r²SCAN+rVV10 gives Sc2SiGeTe6 [R3] (remark: doubtful: it includes the strain energy of another functional's geometry) a formation energy from the elements of -0.79 eV per atom.
DFT-HSE06 predicts that cubic TiCu₂Al [F4̄3m] has a formation energy from the elements of -0.14 eV per atom.
DFT-PBEsol gives A15 V₃Pd a formation energy from the elements of -0.16 eV per atom.
DFT-HSE06 predicts that Mg2ScPb [P4/mmm] has a formation energy from the elements of -0.30 eV per atom.
PET-OMat-S (machine-learned potential) gives tetragonal Ba₂NbS₂Se₂ [I4/mmm] a formation energy from the elements of -1.59 eV per atom.
SevenNet-0 (machine-learned potential) predicts that tetragonal PbSbO₂I [I4mm] has a formation energy from the elements of -1.14 eV per atom.
DFT (LDA) predicts that cubic Rb₂SeF₆ [Fm3̄m] has a formation energy from the elements of -2.62 eV per atom.
DFT-HSE06 predicts that cubic MgHf₂In [Fm3̄m] (remark: doubtful: it includes the strain energy of another functional's geometry) has a formation energy from the elements of 0.04 eV per atom.
DFT-HSE06 predicts that orthorhombic MoPd₃ [Pmmn] has a formation energy from the elements of -0.08 eV per atom.
DFT-r2SCAN predicts that Mg2AlNbO6 [Fm-3m] has a formation energy from the elements of -2.63 eV per atom.
DFT (LDA) gives tetragonal BaCdGa₂Al [I4̄m2] a formation energy from the elements of -0.41 eV per atom.
PET-MAD-S 1.6 (machine-learned potential) predicts that orthorhombic Ti₂VSi₂Ge [Cmmm] has a formation energy from the elements of -0.41 eV per atom.